Computed values

| Crystal | Symmetry | Functional | Formation energy per atom [eV atom⁻¹] |
|---|---|---|---|
| RuP3 | Im-3, no. 204 | DFT (r2SCAN) | -0.4 |
| spinel CdIn2Se4 | Fd-3m | DFT (r2SCAN) | -0.7 |
| KMgH2F | P4/mmm, no. 123 | r²SCAN+rVV10 | -1.4 |
| Th2IrC2 | I4/mmm | vdW-DF3-opt2 | -0.5 |
| Y2Ru2I | P63/mmc, no. 194 | r²SCAN+rVV10 | -0.6 |
| Cs2SnH2Cl4 | C2/m, no. 12 | r²SCAN+rVV10 | -1.4 |
| Tl2SnI4 | Pbam, no. 55 | r²SCAN+rVV10 | -0.6 |
| ZrV2O6I2 | P-3m1, no. 164 | DFT (r2SCAN) | -2.4 |
| LuAuO2 | R-3m, no. 166 | r²SCAN+rVV10 | -2.4 |
| Ca2PdSiC6 | P-6m2, no. 187 | DFT-PBEsol | -0.3 |
| Sr2Ir5B4 | Fmmm | DFT (r2SCAN) | -0.6 |
| ThMoSi | P4/nmm, no. 129 | r²SCAN+rVV10 | -0.4 |
| Lu3H4Br2 | P-3m1 | r²SCAN+rVV10 | -1.2 |
| ZnSe8 | C2, no. 5 | r²SCAN+rVV10 | -0.1 |
| Li2ZrN2 | P-3m1 | hybrid DFT (HSE06) | -1.2 |
| NaZnAs | P4/nmm | DFT (r2SCAN) | -0.5 |
| TiCrH4 | R-3m, no. 166 | DFT (r2SCAN) | -0.3 |
| CaY4As4 | I4/mmm, no. 139 | DFT (r2SCAN) | -1.6 |
| KPdTlP2 | Cmcm, no. 63 | r²SCAN+rVV10 | -0.4 |
| SrZrN2 | P4/nmm, no. 129 | DFT (r2SCAN) | -1.6 |
| Cd2GaTe2Br3 | P3m1 | DFT (r2SCAN) | -0.7 |
| sodium perruthenate | I41/a, no. 88 | r²SCAN+rVV10 | -1.2 |
| mercury(I) molybdate | P2/c, no. 13 | r²SCAN+D4 | -1.4 |
| Rb2NaAu3Sb2 | R-3m, no. 166 | r²SCAN+rVV10 | -0.4 |